First-principles data

At the scalar-relativistic PBE0 level, a pair of neutral Zn and Sr atoms in vacuum (lowest state found, impact parameter b = 0, vs. E_cm) (remark: not checked against measurements) shows a r_min(E = 1000 eV) of 0.605 Å and a r_min(E = 3000 eV) of 0.4213 Å. According to PBEsol on HSE06 geometries, a vacancy of N next to interstitial H in wurtzite GaN in P63mc (charge +1, spin 1/2, about Cs symmetry) (remark: this charge is never the stable one) has an integrated spin density summed over all Ga sites of 0.50 electrons, an integrated spin density summed over all H sites of 0.15 electrons and an integrated spin density summed over all N sites of 0.35 electrons. At the rev-vdW-DF2 with HSE06 band edges level, an Ag-on-Hf substitution (AgHf) in HfO2 in Pca21, orthorhombic (chemical potentials referenced to the elemental phases) (remark: not checked against measurements) shows a formation energy ΔE_f with the Fermi level at the center of the bandgap of 9.97 eV and a most stable charge state with the Fermi level at midgap of -3 e. According to ωB97M-V//ωB97X-D3(BJ), the gas-phase dissociation Co(tmeda)⁺ → Co + tmeda⁺ (tmeda: tetramethylethylenediamine) (remark: not checked against measurements; far from the other functionals) has a ΔE of dissociation at 0 K of 3.99 eV. According to scalar-relativistic LDA, an isolated pair of neutral Sb and Re atoms (lowest electronic state found, relative to the separate atoms) (remark: not checked against measurements; lacks spin-orbit coupling, which matters here) has a V(r = 1.1 Å) of 187.5 eV, a V(r = 1.2 Å) of 121.1 eV, a V(r = 1.3 Å) of 78.57 eV, a V(r = 1.4 Å) of 51.25 eV, a V(r = 1.5 Å) of 32.97 eV and a V(r = 1.6 Å) of 20.26 eV. According to PBEsol, the close-packed B-type step (triangular microfacet) on the (111) surface of NiSi2 (CaF2-type, no reconstruction, vicinal (110) with 4.4 Å wide terraces ending in a complete Si-Ni-Si trilayer, step one trilayer high, lowest-energy edge (PBEsol, mid-range μ), stoichiometric, minimum edge CN = 6 on Ni) has a step relaxation energy per period (unrelaxed minus relaxed) of 105 meV, a total coordination deficit per step period relative to the terraces (r_cut = 2.80 Å) of 1.33, a step-edge repeat length of 3.81 Å and a h_step of 3.11 Å. At the r²SCAN level, the hop of a single Hf impurity into an adjacent Nb vacancy in Nb in Im-3m, cubic (jump vector (0.5, 0.5, 0.5) in fractional coordinates, jump length 2.86 Å) (remark: not checked against measurements) shows a migration energy E_m of 0.51 eV. At the ωB97M-V/SMD//B3LYP-D4 level, the aqueous cleavage of the Si-N bond of Si(NHSiH3)3-NH2 (a cluster model of silicon nitride) by water (helped by ethylenediamine) (3 further explicit waters, etchant at 1 mol/L, an alternative to the lowest path found, associative path) (remark: this method missed its lab check; ωB97M-V's Si-N barriers are far below those from measured etch rates) shows a maximum Gibbs energy rise from the reactants or any minimum to a later transition state at 25 °C of 73.7 kJ/mol.